DFT results

Task: estimate the r2SCAN result for C on O's site next to Sr on Hf's site in HfO2 [Pca21] (in its lowest form at each charge) (remark: the supercell may bias an open shell's anisotropy; not checked against measurements).
Answer: minimum principal component of the elastic dipole tensor, charge state -1, Fermi level at the valence band maximum (positive for expansion) 16.6 eV, intermediate principal double-force moment of the defect (elastic dipole, positive = expansive), charge -1, Fermi level at the top of the valence band 23.9 eV and P_max(q = -1, EF = E_VBM), largest eigenvalue of the elastic dipole tensor (positive = expansion) 29.7 eV

Q: What does HSE06 give for substitutional In paired with the Cr interstitial (In_Si–Cr_i) in Si-I (charge-state-specific ground-state geometry)?
A: The minimum principal component of the elastic dipole tensor, charge state +1, Fermi level at the valence band maximum (positive for expansion) is 7.5 eV, the intermediate principal double-force moment of the defect (elastic dipole, positive = expansive), charge +1, Fermi level at the top of the valence band is 10.9 eV and the P_max(q = +1, EF = E_VBM), largest eigenvalue of the elastic dipole tensor (positive = expansion) is 15.9 eV.

Task: estimate the DD-r2SCAN result for La on the Al site paired with La on the Al site (LaAl–LaAl) in corundum (Al2O3) (charge-state-specific ground-state geometry) (remark: the supercell may bias an open shell's anisotropy; not checked against measurements).
Answer: minimum principal component of the elastic dipole tensor, charge state -1, Fermi level at the valence band maximum (positive for expansion) 40.6 eV, intermediate principal double-force moment of the defect (elastic dipole, positive = expansive), charge -1, Fermi level at the top of the valence band 77.7 eV and P_max(q = -1, EF = E_VBM), largest eigenvalue of the elastic dipole tensor (positive = expansion) 83.8 eV

Task: estimate the HSEsol result for Al on the Sn site paired with Al on the Sn site (AlSn–AlSn) in rutile SnO2 (charge-state-specific ground-state geometry) (remark: the supercell may bias an open shell's anisotropy; not checked against measurements).
Answer: minimum principal component of the elastic dipole tensor, charge state -1, Fermi level at the valence band maximum (positive for expansion) -27.1 eV, intermediate principal double-force moment of the defect (elastic dipole, positive = expansive), charge -1, Fermi level at the top of the valence band -22.0 eV and P_max(q = -1, EF = E_VBM), largest eigenvalue of the elastic dipole tensor (positive = expansion) -12.6 eV

Q: What does HSE06 give for Ga on the Si site paired with Sc on the Si site (GaSi–ScSi) in 4H-SiC (charge-state-specific ground-state geometry) (remark: not checked against measurements)?
A: The minimum principal component of the elastic dipole tensor, charge state -1, Fermi level at the valence band maximum (positive for expansion) is 15.8 eV, the intermediate principal double-force moment of the defect (elastic dipole, positive = expansive), charge -1, Fermi level at the top of the valence band is 21.2 eV and the P_max(q = -1, EF = E_VBM), largest eigenvalue of the elastic dipole tensor (positive = expansion) is 22.0 eV.

Task: estimate the DD-r2SCAN result for As on N's site next to Be on Ga's site in wurtzite GaN [P63mc] (in its lowest form at each charge) (remark: not checked against measurements).
Answer: minimum principal component of the elastic dipole tensor, charge state -1, Fermi level at the valence band maximum (positive for expansion) 10.1 eV, intermediate principal double-force moment of the defect (elastic dipole, positive = expansive), charge -1, Fermi level at the top of the valence band 12.7 eV and P_max(q = -1, EF = E_VBM), largest eigenvalue of the elastic dipole tensor (positive = expansion) 15.5 eV

Task: estimate the DD-r2SCAN result for Cr on the Ge site (CrGe) in rutile GeO2 (charge-state-specific ground-state geometry) (remark: the supercell may bias an open shell's anisotropy; not checked against measurements).
Answer: lowest eigenvalue of the elastic dipole tensor in charge state 0 (positive for lattice expansion) 0.0 eV, second-largest principal component of the elastic dipole tensor for charge state 0 (positive if the defect expands the lattice) 0.4 eV and largest principal value of the elastic dipole tensor in charge state 0 (positive for lattice expansion) 2.8 eV

Q: What does RPBE give for In on the Zr site paired with a Zr vacancy (InZr–VZr) in rock salt ZrN (lowest-energy structure on the migration pathway) (remark: a rival form or path lies close; not checked against measurements)?
A: The lowest principal value of the force dipole tensor (positive when it dilates the crystal) is -2.4 eV, the second-largest principal component of the elastic dipole tensor (positive if the defect expands the lattice) is -0.7 eV and the largest principal value of the elastic dipole tensor (positive for lattice expansion) is -0.7 eV.